Formula & Space group & Case & Functional & Remark & Result \\
\hline
hexagonal La$_{2}$O$_{3}$ & P$\bar{3}$m1, No. 164 & Si$_\text{La}$–H$_\text{i}$, ground-state structure at each charge state q & HSE06 & not checked against measurements & formation enthalpy change ΔH$_{f}$ of the defect (q = -2, E$_{F}$ = E$_{VBM}$) at -1.5% hydrostatic volumetric strain 79 meV; formation enthalpy change ΔH$_{f}$ of the defect (q = -2, E$_{F}$ = E$_{VBM}$) at +1.5% hydrostatic volumetric strain -107 meV; ΔE$_{form}$ (-2% biaxial strain, (001) plane, q = -2, E$_{F}$ at VBM) 23 meV; ΔE$_{form}$ (+2% biaxial strain, (001) plane, q = -2, E$_{F}$ at VBM) -408 meV; formation enthalpy change of the defect in charge state -2 with uniaxial loading along [100] to -1% strain, preferred orientation, Fermi energy at the valence-band edge -74 meV; formation enthalpy change of the defect in charge state -2 with uniaxial loading along [100] to +1% strain, preferred orientation, Fermi energy at the valence-band edge -76 meV \\
diamond cubic Si & Fd-3m & Tl on Si's site, in its lowest form at each charge & HSE06 & - & change in defect formation energy at -1.5% volumetric strain under hydrostatic deformation, charge state 0 117 meV; change in defect formation energy at +1.5% volumetric strain under hydrostatic deformation, charge state 0 -115 meV; ΔE$_{f}$ at -2% biaxial strain in the (001) plane, lowest-energy defect orientation, q = 0 118 meV; ΔE$_{f}$ at +2% biaxial strain in the (001) plane, lowest-energy defect orientation, q = 0 -268 meV; ΔE$_{form}$ (-1% strain, uniaxial stress ∥ [110], q = 0, most stable orientation) -1 meV; ΔE$_{form}$ (+1% strain, uniaxial stress ∥ [110], q = 0, most stable orientation) -71 meV \\
zinc-blende Si$_{0.5}$Ge$_{0.5}$ & - & Se$_\text{Si}$ center, atomically ordered alloy, global-minimum geometry for each charge state q & HSE06 & not checked against measurements & change in defect formation energy at -1.5% volumetric strain under hydrostatic deformation, charge state 0 72 meV; change in defect formation energy at +1.5% volumetric strain under hydrostatic deformation, charge state 0 -73 meV; formation energy at -2% (001) biaxial strain relative to the unstrained crystal, q = 0 80 meV; formation energy at +2% (001) biaxial strain relative to the unstrained crystal, q = 0 -166 meV; change in defect formation energy at -1% strain under uniaxial stress along [110], charge state 0 20 meV; change in defect formation energy at +1% strain under uniaxial stress along [110], charge state 0 -41 meV \\
beta-Si$_{3}$N$_{4}$ & - & Ir$_\text{Si}$ center, ground-state structure at each charge state q & HSE06 & not checked against measurements & formation enthalpy change ΔH$_{f}$ of the defect (q = +1, E$_{F}$ = E$_{VBM}$) at -1.5% hydrostatic volumetric strain 134 meV; formation enthalpy change ΔH$_{f}$ of the defect (q = +1, E$_{F}$ = E$_{VBM}$) at +1.5% hydrostatic volumetric strain -138 meV; ΔE$_{form}$ (-2% biaxial strain, (001) plane, q = +1, E$_{F}$ at VBM) 159 meV; ΔE$_{form}$ (+2% biaxial strain, (001) plane, q = +1, E$_{F}$ at VBM) -253 meV; formation enthalpy change of the defect in charge state +1 with uniaxial loading along [100] to -1% strain, preferred orientation, Fermi energy at the valence-band edge -34 meV; formation enthalpy change of the defect in charge state +1 with uniaxial loading along [100] to +1% strain, preferred orientation, Fermi energy at the valence-band edge -93 meV \\
c-BN & - & Si$_\text{B}$ center, ground-state structure at each charge state q & HSE06 & a charge isn't stable at this strain; not checked against measurements & formation enthalpy change ΔH$_{f}$ of the defect (q = -1, E$_{F}$ = E$_{VBM}$) at -1.5% hydrostatic volumetric strain 394 meV; formation energy relative to the unstrained crystal at -2% biaxial strain in the (001) plane, most stable orientation, defect charge -1, Fermi energy at the valence band edge 703 meV; formation energy relative to the unstrained crystal at +2% biaxial strain in the (001) plane, most stable orientation, defect charge -1, Fermi energy at the valence band edge -1002 meV \\
beta-AlNi & - & Cd$_\text{Al}$ center & PBEsol & not checked against measurements & hydrostatic strain-induced shift in formation energy at ΔV/V = -1.5% 96 meV; hydrostatic strain-induced shift in formation energy at ΔV/V = +1.5% -93 meV; formation energy shift under -2% in-plane biaxial strain on (001) 79 meV; formation energy shift under +2% in-plane biaxial strain on (001) -95 meV; ΔE^f (σ ∥ [100], ε = -1%) 12 meV; ΔE^f (σ ∥ [100], ε = +1%) -14 meV \\
Co & Fm$\bar{3}$m, No. 225 & Au$_\text{Co}$ center & RPBE & this method missed its lab check & hydrostatic strain-induced shift in formation energy at ΔV/V = -1.5% 138 meV; hydrostatic strain-induced shift in formation energy at ΔV/V = +1.5% -131 meV; formation energy shift under -2% in-plane biaxial strain on (111) 283 meV; formation energy shift under +2% in-plane biaxial strain on (111) -242 meV; ΔE^f (σ ∥ [100], ε = -1%) 24 meV; ΔE^f (σ ∥ [100], ε = +1%) -24 meV \\
Ni & - & Cd$_\text{Ni}$ center & RPBE & this method missed its lab check & hydrostatic strain-induced shift in formation energy at ΔV/V = -1.5% 151 meV; hydrostatic strain-induced shift in formation energy at ΔV/V = +1.5% -145 meV; formation energy shift under -2% in-plane biaxial strain on (111) 296 meV; formation energy shift under +2% in-plane biaxial strain on (111) -269 meV; ΔE^f (σ ∥ [100], ε = -1%) 28 meV; ΔE^f (σ ∥ [100], ε = +1%) -28 meV \\
GaN & - & F$_\text{N}$–O$_\text{N}$, ground-state structure at each charge state q & HSE06 & not checked against measurements & formation enthalpy change ΔH$_{f}$ of the defect (q = +1, E$_{F}$ = E$_{VBM}$) at -1.5% hydrostatic volumetric strain 110 meV; formation enthalpy change ΔH$_{f}$ of the defect (q = +1, E$_{F}$ = E$_{VBM}$) at +1.5% hydrostatic volumetric strain -113 meV; ΔE$_{form}$ (-2% biaxial strain, (001) plane, q = +1, E$_{F}$ at VBM) 385 meV; ΔE$_{form}$ (+2% biaxial strain, (001) plane, q = +1, E$_{F}$ at VBM) -319 meV; formation enthalpy change of the defect in charge state +1 with uniaxial loading along [100] to -1% strain, preferred orientation, Fermi energy at the valence-band edge 86 meV; formation enthalpy change of the defect in charge state +1 with uniaxial loading along [100] to +1% strain, preferred orientation, Fermi energy at the valence-band edge -50 meV \\
HfO$_{2}$ & Pca2$_{1}$, No. 29 & N$_\text{O}$–Ti$_\text{Hf}$, ground-state structure at each charge state q & HSE06 & not checked against measurements & formation enthalpy change ΔH$_{f}$ of the defect (q = -1, E$_{F}$ = E$_{VBM}$) at -1.5% hydrostatic volumetric strain -32 meV; formation enthalpy change ΔH$_{f}$ of the defect (q = -1, E$_{F}$ = E$_{VBM}$) at +1.5% hydrostatic volumetric strain 15 meV; ΔE$_{form}$ (-2% biaxial strain, (001) plane, q = -1, E$_{F}$ at VBM) -150 meV; ΔE$_{form}$ (+2% biaxial strain, (001) plane, q = -1, E$_{F}$ at VBM) -7 meV; formation energy change ΔE$_{form}$ at the VBM for defect charge -1 (uniaxial stress ∥ [100], -1% strain) -22 meV; formation energy change ΔE$_{form}$ at the VBM for defect charge -1 (uniaxial stress ∥ [100], +1% strain) 7 meV \\
Ge & - & Co$_\text{Ge}$ center, ground-state structure at each charge state q & HSE06 & - & change in defect formation energy at -1.5% volumetric strain under hydrostatic deformation, charge state 0 -17 meV; change in defect formation energy at +1.5% volumetric strain under hydrostatic deformation, charge state 0 13 meV; ΔE$_{f}$ at -2% biaxial strain in the (001) plane, lowest-energy defect orientation, q = 0 -239 meV; ΔE$_{form}$ (-1% strain, uniaxial stress ∥ [110], q = 0, most stable orientation) -49 meV; ΔE$_{form}$ (+1% strain, uniaxial stress ∥ [110], q = 0, most stable orientation) -47 meV \\
wurtzite AlN & P63mc & Sn on Al's site, in its lowest form at each charge & HSE06 & not checked against measurements & formation enthalpy change ΔH$_{f}$ of the defect (q = -1, E$_{F}$ = E$_{VBM}$) at -1.5% hydrostatic volumetric strain 283 meV; formation enthalpy change ΔH$_{f}$ of the defect (q = -1, E$_{F}$ = E$_{VBM}$) at +1.5% hydrostatic volumetric strain -280 meV; ΔE$_{form}$ (-2% biaxial strain, (001) plane, q = -1, E$_{F}$ at VBM) 519 meV; ΔE$_{form}$ (+2% biaxial strain, (001) plane, q = -1, E$_{F}$ at VBM) -570 meV; formation energy change ΔE$_{form}$ at the VBM for defect charge -1 (uniaxial stress ∥ [100], -1% strain) 96 meV; formation energy change ΔE$_{form}$ at the VBM for defect charge -1 (uniaxial stress ∥ [100], +1% strain) -102 meV \\
Rh & - & Mn$_\text{Rh}$ center & PBEsol & this method missed its lab check & hydrostatic strain-induced shift in formation energy at ΔV/V = -1.5% -43 meV; hydrostatic strain-induced shift in formation energy at ΔV/V = +1.5% 36 meV; formation energy shift under -2% in-plane biaxial strain on (111) -104 meV; formation energy shift under +2% in-plane biaxial strain on (111) 52 meV; ΔE^f (σ ∥ [100], ε = -1%) -12 meV; ΔE^f (σ ∥ [100], ε = +1%) 8 meV \\
zinc-blende GaP & F-43m & vacancy of P next to interstitial H, in its lowest form at each charge & HSE06 & not checked against measurements & change in defect formation energy at -1.5% volumetric strain under hydrostatic deformation, charge state 0 -107 meV; change in defect formation energy at +1.5% volumetric strain under hydrostatic deformation, charge state 0 93 meV; ΔE$_{f}$ at -2% biaxial strain in the (001) plane, lowest-energy defect orientation, q = 0 -540 meV; ΔE$_{f}$ at +2% biaxial strain in the (001) plane, lowest-energy defect orientation, q = 0 -32 meV; ΔE$_{form}$ (-1% strain, uniaxial stress ∥ [110], q = 0, most stable orientation) -141 meV; ΔE$_{form}$ (+1% strain, uniaxial stress ∥ [110], q = 0, most stable orientation) -10 meV \\
B2 RuAl & Pm-3m & Mo on Al's site & PBEsol & not checked against measurements & hydrostatic strain-induced shift in formation energy at ΔV/V = -1.5% 60 meV; hydrostatic strain-induced shift in formation energy at ΔV/V = +1.5% -54 meV; formation energy shift under -2% in-plane biaxial strain on (001) 101 meV; formation energy shift under +2% in-plane biaxial strain on (001) -54 meV; ΔE^f (σ ∥ [100], ε = -1%) 16 meV; ΔE^f (σ ∥ [100], ε = +1%) -12 meV \\
rutile GeO$_{2}$ & - & N$_\text{O}$–H$_\text{i}$, ground-state structure at each charge state q & HSE06 & the supercell may bias an open shell's anisotropy; not checked against measurements & formation enthalpy change ΔH$_{f}$ of the defect (q = +1, E$_{F}$ = E$_{VBM}$) at -1.5% hydrostatic volumetric strain 117 meV; formation enthalpy change ΔH$_{f}$ of the defect (q = +1, E$_{F}$ = E$_{VBM}$) at +1.5% hydrostatic volumetric strain -115 meV; ΔE$_{form}$ (-2% biaxial strain, (001) plane, q = +1, E$_{F}$ at VBM) 195 meV; ΔE$_{form}$ (+2% biaxial strain, (001) plane, q = +1, E$_{F}$ at VBM) -193 meV; formation enthalpy change of the defect in charge state +1 with uniaxial loading along [100] to -1% strain, preferred orientation, Fermi energy at the valence-band edge -21 meV; formation enthalpy change of the defect in charge state +1 with uniaxial loading along [100] to +1% strain, preferred orientation, Fermi energy at the valence-band edge -72 meV \\
diamond (C) & - & N$_\text{C}$–O$_\text{C}$, ground-state structure at each charge state q & HSE06 & - & formation enthalpy change ΔH$_{f}$ of the defect (q = +1, E$_{F}$ = E$_{VBM}$) at -1.5% hydrostatic volumetric strain 82 meV; formation enthalpy change ΔH$_{f}$ of the defect (q = +1, E$_{F}$ = E$_{VBM}$) at +1.5% hydrostatic volumetric strain -81 meV; formation energy relative to the unstrained crystal at -2% biaxial strain in the (001) plane, most stable orientation, defect charge +1, Fermi energy at the valence band edge 306 meV; formation energy relative to the unstrained crystal at +2% biaxial strain in the (001) plane, most stable orientation, defect charge +1, Fermi energy at the valence band edge 35 meV; formation enthalpy change of the defect in charge state +1 with uniaxial loading along [110] to -1% strain, preferred orientation, Fermi energy at the valence-band edge -17 meV; formation enthalpy change of the defect in charge state +1 with uniaxial loading along [110] to +1% strain, preferred orientation, Fermi energy at the valence-band edge -102 meV \\
HfZrO4 & Pc & vacancy of Hf, an ordered alloy, in its lowest form at each charge & HSE06 & not checked against measurements & formation enthalpy change ΔH$_{f}$ of the defect (q = -4, E$_{F}$ = E$_{VBM}$) at -1.5% hydrostatic volumetric strain 217 meV; formation enthalpy change ΔH$_{f}$ of the defect (q = -4, E$_{F}$ = E$_{VBM}$) at +1.5% hydrostatic volumetric strain -220 meV; ΔE$_{form}$ (-2% biaxial strain, (001) plane, q = -4, E$_{F}$ at VBM) 175 meV; ΔE$_{form}$ (+2% biaxial strain, (001) plane, q = -4, E$_{F}$ at VBM) -323 meV; formation energy change ΔE$_{form}$ at the VBM for defect charge -4 (uniaxial stress ∥ [100], -1% strain) -42 meV; formation energy change ΔE$_{form}$ at the VBM for defect charge -4 (uniaxial stress ∥ [100], +1% strain) 24 meV \\
3C-SiC & F-43m & vacancy of C next to a vacancy of C, in its lowest form at each charge & HSE06 & not checked against measurements & change in defect formation energy at -1.5% volumetric strain under hydrostatic deformation, charge state 0 -65 meV; change in defect formation energy at +1.5% volumetric strain under hydrostatic deformation, charge state 0 43 meV; ΔE$_{f}$ at -2% biaxial strain in the (001) plane, lowest-energy defect orientation, q = 0 -291 meV; ΔE$_{f}$ at +2% biaxial strain in the (001) plane, lowest-energy defect orientation, q = 0 -124 meV; ΔE$_{form}$ (-1% strain, uniaxial stress ∥ [110], q = 0, most stable orientation) -199 meV; ΔE$_{form}$ (+1% strain, uniaxial stress ∥ [110], q = 0, most stable orientation) -97 meV \\
Si2N2O & Cmc21 & C on N's site, in its lowest form at each charge & HSE06 & not checked against measurements & formation enthalpy change ΔH$_{f}$ of the defect (q = +1, E$_{F}$ = E$_{VBM}$) at -1.5% hydrostatic volumetric strain 28 meV; formation enthalpy change ΔH$_{f}$ of the defect (q = +1, E$_{F}$ = E$_{VBM}$) at +1.5% hydrostatic volumetric strain -44 meV; ΔE$_{form}$ (-2% biaxial strain, (001) plane, q = +1, E$_{F}$ at VBM) -73 meV; ΔE$_{form}$ (+2% biaxial strain, (001) plane, q = +1, E$_{F}$ at VBM) -60 meV; formation energy change ΔE$_{form}$ at the VBM for defect charge +1 (uniaxial stress ∥ [100], -1% strain) -20 meV; formation energy change ΔE$_{form}$ at the VBM for defect charge +1 (uniaxial stress ∥ [100], +1% strain) 7 meV \\
CaF$_{2}$ & Fm$\bar{3}$m, No. 225 & O$_\text{F}$ center, ground-state structure at each charge state q & HSE06 & a doubtful state; not checked against measurements & formation enthalpy change ΔH$_{f}$ of the defect (q = +1, E$_{F}$ = E$_{VBM}$) at -1.5% hydrostatic volumetric strain 60 meV; formation enthalpy change ΔH$_{f}$ of the defect (q = +1, E$_{F}$ = E$_{VBM}$) at +1.5% hydrostatic volumetric strain -61 meV; formation energy relative to the unstrained crystal at -2% biaxial strain in the (001) plane, most stable orientation, defect charge +1, Fermi energy at the valence band edge 109 meV; formation energy relative to the unstrained crystal at +2% biaxial strain in the (001) plane, most stable orientation, defect charge +1, Fermi energy at the valence band edge -111 meV; formation enthalpy change of the defect in charge state +1 with uniaxial loading along [110] to -1% strain, preferred orientation, Fermi energy at the valence-band edge 14 meV; formation enthalpy change of the defect in charge state +1 with uniaxial loading along [110] to +1% strain, preferred orientation, Fermi energy at the valence-band edge -34 meV \\
hafnon (HfSiO$_{4}$) & - & P$_\text{Si}$–V$_\text{Si}$, ground-state structure at each charge state q & HSE06 & the supercell may bias an open shell's anisotropy; not checked against measurements & change in defect formation energy at -1.5% volumetric strain under hydrostatic deformation, charge state 0 28 meV; change in defect formation energy at +1.5% volumetric strain under hydrostatic deformation, charge state 0 -61 meV; formation energy at -2% (001) biaxial strain relative to the unstrained crystal, q = 0 146 meV; formation energy at +2% (001) biaxial strain relative to the unstrained crystal, q = 0 -307 meV; ΔE$_{form}$ (-1% strain, uniaxial stress ∥ [100], q = 0, most stable orientation) 36 meV; ΔE$_{form}$ (+1% strain, uniaxial stress ∥ [100], q = 0, most stable orientation) -77 meV \\
InGaZnO4 & P2/m & Zn on Ga's site, with its cations ordered, in its lowest form at each charge & HSE06 & the supercell may bias an open shell's anisotropy; not checked against measurements & change in defect formation energy at -1.5% volumetric strain under hydrostatic deformation, charge state 0 60 meV; change in defect formation energy at +1.5% volumetric strain under hydrostatic deformation, charge state 0 -61 meV; formation energy at -2% (001) biaxial strain relative to the unstrained crystal, q = 0 105 meV; formation energy at +2% (001) biaxial strain relative to the unstrained crystal, q = 0 -70 meV; change in defect formation energy at -1% strain under uniaxial stress along [100], charge state 0 15 meV; change in defect formation energy at +1% strain under uniaxial stress along [100], charge state 0 -16 meV \\
Pt & - & Ir$_\text{Pt}$ center & PBEsol & this method missed its lab check & hydrostatic strain-induced shift in formation energy at ΔV/V = -1.5% -27 meV; hydrostatic strain-induced shift in formation energy at ΔV/V = +1.5% 27 meV; formation energy shift under -2% in-plane biaxial strain on (111) -8 meV; formation energy shift under +2% in-plane biaxial strain on (111) 45 meV; ΔE^f (σ ∥ [100], ε = -1%) -2 meV; ΔE^f (σ ∥ [100], ε = +1%) 4 meV \\
cubic In$_{2}$O$_{3}$ & - & Ti$_\text{In}$–V$_\text{In}$, ground-state structure at each charge state q & HSE06 & not checked against measurements & formation enthalpy change ΔH$_{f}$ of the defect (q = -2, E$_{F}$ = E$_{VBM}$) at -1.5% hydrostatic volumetric strain -30 meV; formation enthalpy change ΔH$_{f}$ of the defect (q = -2, E$_{F}$ = E$_{VBM}$) at +1.5% hydrostatic volumetric strain 9 meV; formation energy relative to the unstrained crystal at -2% biaxial strain in the (001) plane, most stable orientation, defect charge -2, Fermi energy at the valence band edge -243 meV; formation energy relative to the unstrained crystal at +2% biaxial strain in the (001) plane, most stable orientation, defect charge -2, Fermi energy at the valence band edge -196 meV; formation enthalpy change of the defect in charge state -2 with uniaxial loading along [110] to -1% strain, preferred orientation, Fermi energy at the valence-band edge -58 meV; formation enthalpy change of the defect in charge state -2 with uniaxial loading along [110] to +1% strain, preferred orientation, Fermi energy at the valence-band edge -37 meV \\
corundum (Al$_{2}$O$_{3}$) & - & C$_\text{Al}$–V$_\text{O}$, ground-state structure at each charge state q & HSE06 & not checked against measurements & formation enthalpy change ΔH$_{f}$ of the defect (q = +1, E$_{F}$ = E$_{VBM}$) at -1.5% hydrostatic volumetric strain 26 meV; formation enthalpy change ΔH$_{f}$ of the defect (q = +1, E$_{F}$ = E$_{VBM}$) at +1.5% hydrostatic volumetric strain -42 meV; ΔE$_{form}$ (-2% biaxial strain, (001) plane, q = +1, E$_{F}$ at VBM) -178 meV; ΔE$_{form}$ (+2% biaxial strain, (001) plane, q = +1, E$_{F}$ at VBM) 239 meV; formation enthalpy change of the defect in charge state +1 with uniaxial loading along [100] to -1% strain, preferred orientation, Fermi energy at the valence-band edge -38 meV; formation enthalpy change of the defect in charge state +1 with uniaxial loading along [100] to +1% strain, preferred orientation, Fermi energy at the valence-band edge 31 meV \\
zinc-blende BAs & - & As$_\text{B}$ center, ground-state structure at each charge state q & HSE06 & not checked against measurements & change in defect formation energy at -1.5% volumetric strain under hydrostatic deformation, charge state 0 245 meV; change in defect formation energy at +1.5% volumetric strain under hydrostatic deformation, charge state 0 -240 meV; formation energy at -2% (001) biaxial strain relative to the unstrained crystal, q = 0 456 meV; formation energy at +2% (001) biaxial strain relative to the unstrained crystal, q = 0 -530 meV; change in defect formation energy at -1% strain under uniaxial stress along [110], charge state 0 99 meV; change in defect formation energy at +1% strain under uniaxial stress along [110], charge state 0 -156 meV \\
MgO & - & F$_\text{O}$–F$_\text{O}$, ground-state structure at each charge state q & HSE06 & the pair may not be bound; not checked against measurements & formation enthalpy change ΔH$_{f}$ of the defect (q = +2, E$_{F}$ = E$_{VBM}$) at -1.5% hydrostatic volumetric strain 88 meV; formation enthalpy change ΔH$_{f}$ of the defect (q = +2, E$_{F}$ = E$_{VBM}$) at +1.5% hydrostatic volumetric strain -88 meV; formation energy relative to the unstrained crystal at -2% biaxial strain in the (001) plane, most stable orientation, defect charge +2, Fermi energy at the valence band edge 238 meV; formation energy relative to the unstrained crystal at +2% biaxial strain in the (001) plane, most stable orientation, defect charge +2, Fermi energy at the valence band edge -130 meV; formation enthalpy change of the defect in charge state +2 with uniaxial loading along [110] to -1% strain, preferred orientation, Fermi energy at the valence-band edge 99 meV; formation enthalpy change of the defect in charge state +2 with uniaxial loading along [110] to +1% strain, preferred orientation, Fermi energy at the valence-band edge 45 meV \\
bcc Fe & - & V$_\text{Fe}$ center & RPBE & this method missed its lab check & hydrostatic strain-induced shift in formation energy at ΔV/V = -1.5% -36 meV; hydrostatic strain-induced shift in formation energy at ΔV/V = +1.5% 15 meV; formation energy shift under -2% in-plane biaxial strain on (110) -93 meV; formation energy shift under +2% in-plane biaxial strain on (110) -12 meV; ΔE^f (σ ∥ [100], ε = -1%) -9 meV; ΔE^f (σ ∥ [100], ε = +1%) 2 meV \\
InP & - & V$_\text{P}$ center, ground-state structure at each charge state q & HSE06 & - & formation enthalpy change ΔH$_{f}$ of the defect (q = -1, E$_{F}$ = E$_{VBM}$) at -1.5% hydrostatic volumetric strain -170 meV; formation enthalpy change ΔH$_{f}$ of the defect (q = -1, E$_{F}$ = E$_{VBM}$) at +1.5% hydrostatic volumetric strain 149 meV; formation energy relative to the unstrained crystal at -2% biaxial strain in the (001) plane, most stable orientation, defect charge -1, Fermi energy at the valence band edge -641 meV; formation energy relative to the unstrained crystal at +2% biaxial strain in the (001) plane, most stable orientation, defect charge -1, Fermi energy at the valence band edge -103 meV; formation enthalpy change of the defect in charge state -1 with uniaxial loading along [110] to -1% strain, preferred orientation, Fermi energy at the valence-band edge -184 meV; formation enthalpy change of the defect in charge state -1 with uniaxial loading along [110] to +1% strain, preferred orientation, Fermi energy at the valence-band edge -27 meV \\
C54 TiSi2 & Fddd & Al on Ti's site & PBEsol & not checked against measurements & hydrostatic strain-induced shift in formation energy at ΔV/V = -1.5% 20 meV; hydrostatic strain-induced shift in formation energy at ΔV/V = +1.5% -23 meV; formation energy shift under -2% in-plane biaxial strain on (001) -50 meV; formation energy shift under +2% in-plane biaxial strain on (001) -16 meV; ΔE^f (σ ∥ [100], ε = -1%) -25 meV; ΔE^f (σ ∥ [100], ε = +1%) 16 meV \\
beta-Ga$_{2}$O$_{3}$ & - & Nb$_\text{Ga}$ center, ground-state structure at each charge state q & HSE06 & the supercell may bias an open shell's anisotropy; not checked against measurements & formation enthalpy change ΔH$_{f}$ of the defect (q = +1, E$_{F}$ = E$_{VBM}$) at -1.5% hydrostatic volumetric strain 106 meV; formation enthalpy change ΔH$_{f}$ of the defect (q = +1, E$_{F}$ = E$_{VBM}$) at +1.5% hydrostatic volumetric strain -102 meV; ΔE$_{form}$ (-2% biaxial strain, (001) plane, q = +1, E$_{F}$ at VBM) 211 meV; ΔE$_{form}$ (+2% biaxial strain, (001) plane, q = +1, E$_{F}$ at VBM) -126 meV; formation energy change ΔE$_{form}$ at the VBM for defect charge +1 (uniaxial stress ∥ [100], -1% strain) 2 meV; formation energy change ΔE$_{form}$ at the VBM for defect charge +1 (uniaxial stress ∥ [100], +1% strain) 0 meV \\